r²SCAN+SOC predicts that VNb5N3 (Cm) has a DOS within ~0.2 eV of E_F of 0.421 states/eV per atom.
HISS predicts that delafossite PdCoO2 (R-3m) (uniaxial [1-100] strain of +1.5%) has a DOS within ~0.2 eV of E_F of 0.066 states/eV per atom, a total energy per atom referenced to zero strain of 2.418 meV atom⁻¹ and an axial stress under uniaxial loading (tensile positive) of 5.157 GPa.
r²SCAN-L gives Co2AlSi2 (P-3m1) a DOS within ~0.2 eV of E_F of 0.301 states/eV per atom.
PBEsol+SOC gives Ni6TaSb (Cmmm) (at the lattice parameters of Ni6BiSb) a DOS within ~0.2 eV of E_F of 0.604 states/eV per atom.
DFT-r2SCAN predicts that Y2Ni2Ga (Immm) has a DOS within ~0.2 eV of E_F of 0.628 states/eV per atom.
r²SCAN+D3(BJ) gives Zr2Pt3Al (R-3m) a DOS within ~0.2 eV of E_F of 0.995 states/eV per atom.
r²SCAN+SOC gives TiNbVBi (I4/mmm) (+1% biaxial strain in the (100) plane) a DOS within ~0.2 eV of E_F of 0.713 states/eV per atom.
HISS predicts that SrRu2GeAs (I4mm) has a DOS within ~0.2 eV of E_F of 0.324 states/eV per atom.
r²SCAN-L predicts that Ni3In (Pm-3m) (uniaxial [110] strain of -1%) has a DOS within ~0.2 eV of E_F of 0.818 states/eV per atom, a ⟨v_F⟩ of 2.688 10⁵ m/s, a spin polarization near E_F of -62.23 % and a max. atomic spin moment m_s of 0.296 Bohr magnetons.
DFT-PBEsol gives RhNiSi4 (R-3m) a DOS within ~0.2 eV of E_F of 0.190 states/eV per atom, a VRH shear modulus G of 46.55 GPa, an aggregate Young's modulus Y (VRH) of 127.9 GPa, a C11 of 236.3 GPa, a C12 of 132.1 GPa and a C13 of 128.9 GPa.
DFT-HSE06 gives Si5C4Ge (I-4m2) a DOS within ~0.2 eV of E_F of 0.123 states/eV per atom.
SCAN predicts that Heusler HfPd2Sn (Fm-3m) has a DOS within ~0.2 eV of E_F of 0.374 states/eV per atom and a ⟨v_F⟩ of 5.669 10⁵ m/s.
HSEsol predicts that TaPd (P4/mmm) has a DOS within ~0.2 eV of E_F of 0.537 states/eV per atom and a ⟨v_F⟩ of 7.470 10⁵ m/s.
LAK gives HfIr2Ga (I4/mmm) a DOS within ~0.2 eV of E_F of 0.197 states/eV per atom and a ⟨v_F⟩ of 9.749 10⁵ m/s.
vdW-DF-C09 predicts that LaScAsTe (R3m) has a DOS within ~0.2 eV of E_F of 0.677 states/eV per atom and a ⟨v_F⟩ of 2.913 10⁵ m/s.
SCAN gives L12 Fe3Pt (Pm-3m) (under biaxial strain of +3% in the (111) plane, other dimensions fixed) a DOS within ~0.2 eV of E_F of 0.743 states/eV per atom, a ⟨v_F⟩ of 3.317 10⁵ m/s, a spin polarization near E_F of -73.44 % and a max. atomic spin moment m_s of 3.120 Bohr magnetons. In the lab, unstrained Fe3Pt (Cu3Au type, Pm-3m) shows an ordered moment of 2.7 μB (for Fe, 4.2 K, atomically ordered).
DFT (LDA) gives 3R-niobium disulphide (shear strain of +3% between the [11-20] and [0001] directions) a DOS within ~0.2 eV of E_F of 0.940 states/eV per atom and a ⟨v_F⟩ of 2.297 10⁵ m/s.
DFT-r2SCAN gives MnAg2AuS4 (I-42m) (+1% biaxial strain in the (001) plane, other dimensions held) a DOS within ~0.2 eV of E_F of 0.507 states/eV per atom, a spin polarization near E_F of 49.26 %, a max. atomic spin moment m_s of 3.132 Bohr magnetons, a total energy per atom referenced to zero strain of 1.894 meV atom⁻¹ and an avg. in-plane stress (+ = tension) of 1.338 GPa.
v2-sregTM gives Ir5Al3 (Cmmm) a DOS within ~0.2 eV of E_F of 0.683 states/eV per atom.
DFT-HSE06 predicts that NbRu3 (P63/mmc) has a DOS within ~0.2 eV of E_F of 0.867 states/eV per atom.
r²SCAN+SOC gives Pd2CuSn4 (R-3m) (P = 1 GPa) a DOS within ~0.2 eV of E_F of 0.344 states/eV per atom.
DFT-PBEsol predicts that In4PSb3 (R3m) (under biaxial strain of -4.5% in the (0001) plane, other dimensions fixed) has a DOS within ~0.2 eV of E_F of 0.044 states/eV per atom, a total energy per atom referenced to zero strain of 50.33 meV atom⁻¹ and an avg. in-plane stress (+ = tension) of -6.137 GPa.
DFT-HSE06 gives YPO2F2 (P-4m2) a DOS within ~0.2 eV of E_F of 0.091 states/eV per atom.
BEEF-vdW predicts that PtSeTe (P-3m1) (-1.5% uniaxial strain along [1-100]) has a DOS within ~0.2 eV of E_F of 0.399 states/eV per atom, a total energy per atom referenced to zero strain of 1.534 meV atom⁻¹ and an axial stress under uniaxial loading (tensile positive) of -1.362 GPa.